First-principles data

With r²SCAN+rVV10, we obtain for RbCuThS₃ (space group Cmcm) a hole mass (along a) of 0.95 m_e, a hole mass (along c) of 3.4 m_e and a hole mass (along b) of 17 m_e.